DFT results

| compound | system | method | remark | result |
|---|---|---|---|---|
| amorphous indium gallium zinc oxide with an atomic ratio of In:Ga:Zn = 1:1:4 | O atom (bonded to 2 In, 1 Ga and 1 Zn at 1.88 to 2.36 Å), pristine structure from quench run 4 | DFT (r2SCAN) | such values missed their lab check; a learned potential made the glass | quadrupole coupling C_Q of ¹⁷O 1.77 MHz; field-gradient asymmetry η 0.83 |
| amorphous indium gallium zinc oxide with an atomic ratio of In:Ga:Zn = 5:1:3 | O atom (bonded to 4 In; 2.91 Å from the defect) at an O vacancy holding two H (charge +2; as one H on metal and a hydroxyl; the missing O was bonded to 2 In and 1 Zn; nearest metals In at 2.0 Å, In at 2.1 Å, Zn at 2.3 Å, In at 3.2 Å and Zn at 3.3 Å) | LAK on r2SCAN geometries | such values missed their lab check; a learned potential made the glass | quadrupole coupling C_Q of ¹⁷O -2.53 MHz |
| amorphous indium gallium zinc oxide with an atomic ratio of In:Ga:Zn = 1:2:1 | O atom (bonded to 3 Ga; 2.58 Å from the defect) at an O vacancy holding two H (charge +2; as one H on metal and a hydroxyl; the missing O was bonded to 2 In, 1 Ga and 1 Zn; nearest metals Zn at 2.0 Å, Ga at 2.1 Å, In at 2.5 Å, In at 2.9 Å and Ga at 3.2 Å) | DFT (r2SCAN) | such values missed their lab check; a learned potential made the glass | quadrupole coupling C_Q of ¹⁷O 5.35 MHz; field-gradient asymmetry η 0.04 |
| a-InGaZnO<sub>4</sub> at a low density of 5.24 g/cm³ | O atom (bonded to 2 In, 1 Ga and 1 Zn at 1.93 to 2.28 Å), pristine structure from quench run 4 | LAK on r2SCAN geometries | such values missed their lab check; a learned potential made the glass | quadrupole coupling C_Q of ¹⁷O -1.48 MHz |
| In-Zn-O in the amorphous phase (In:Zn at. ratio 1:3) | O atom (bonded to 4 Zn; 3.80 Å from the defect) at an O vacancy holding one H (charge -1; as H on metal; the missing O was bonded to 1 In and 3 Zn; nearest metals Zn at 1.9 Å, Zn at 2.0 Å, Zn at 2.1 Å, In at 2.1 Å and Zn at 3.0 Å) | HSE06 on r2SCAN geometries | such values missed their lab check; a learned potential made the glass; it may ionize in a larger cell; metals trap two of the electrons, and in HSE06 such forms are almost never as stable as charge +1; the sign means little, as η is near 1 | quadrupole coupling C_Q of ¹⁷O -2.43 MHz |
| amorphous indium gallium zinc oxide with an atomic ratio of In:Ga:Zn = 3:1:2 | O atom (bonded to 1 In and 3 Zn; 2.54 Å from the defect) at interstitial H (charge -1; as H on metal; nearest metals Zn at 1.6 Å, In at 2.1 Å, Zn at 2.6 Å, Zn at 2.7 Å and Zn at 3.1 Å) | HSE06 on r2SCAN geometries | such values missed their lab check; a learned potential made the glass; usually not the lowest form at this charge | quadrupole coupling C_Q of ¹⁷O -1.85 MHz |
| amorphous indium gallium zinc oxide with an atomic ratio of In:Ga:Zn = 3:1:1 | O atom (bonded to 1 In and 2 Ga at 1.84 to 2.19 Å), pristine structure from quench run 2 | HSE06 on r2SCAN geometries | such values missed their lab check; a learned potential made the glass | quadrupole coupling C_Q of ¹⁷O 3.94 MHz |
| amorphous In-Ga-Zn oxide (In:Ga:Zn = 2:1:3) | O atom (neighbours Ga at 1.90 Å (which has 5 O), In at 2.04 Å (5 O), In at 2.15 Å (6 O), Zn at 2.36 Å (4 O); 2.34 Å from the defect) at interstitial H (charge -1; as H on metal; nearest metals Zn at 1.6 Å, Zn at 1.7 Å, In at 2.9 Å, In at 3.1 Å and Zn at 3.3 Å) | HSE06 on r2SCAN geometries | such values missed their lab check; a learned potential made the glass; usually not the lowest form at this charge; the sign means little, as η is near 1 | quadrupole coupling C_Q of ¹⁷O -4.24 MHz; field-gradient asymmetry η 0.98 |
| amorphous indium gallium zinc oxide with an atomic ratio of In:Ga:Zn = 4:2:3 | O atom (bonded to 1 In and 2 Zn at 1.92 to 2.09 Å), pristine structure from quench run 3 | HSE06 on r2SCAN geometries | such values missed their lab check; a learned potential made the glass | quadrupole coupling C_Q of ¹⁷O 5.02 MHz |
| amorphous indium gallium zinc oxide with an atomic ratio of In:Ga:Zn = 10:1:1 | O atom (bonded to 4 In; 2.68 Å from the defect) at an O vacancy holding two H (charge +2; as one H on metal and a hydroxyl; the missing O was bonded to 4 In; nearest metals In at 2.1 Å, In at 2.2 Å, In at 2.3 Å, In at 2.3 Å and In at 3.4 Å) | HSE06 on r2SCAN geometries | such values missed their lab check; a learned potential made the glass | quadrupole coupling C_Q of ¹⁷O -2.11 MHz |
| In-Zn-O in the amorphous phase (In:Zn at. ratio 5:1) | O atom (bonded to 3 In at 2.06 to 2.15 Å), pristine structure from quench run 1 | HSE06 on r2SCAN geometries | such values missed their lab check; a learned potential made the glass | quadrupole coupling C_Q of ¹⁷O 3.87 MHz |
| amorphous indium gallium zinc oxide with an atomic ratio of In:Ga:Zn = 2:1:1 | O atom (bonded to 2 In, 1 Ga and 1 Zn at 1.89 to 2.28 Å), pristine structure from quench run 2 | HSE06 on r2SCAN geometries | such values missed their lab check; a learned potential made the glass | quadrupole coupling C_Q of ¹⁷O -2.11 MHz |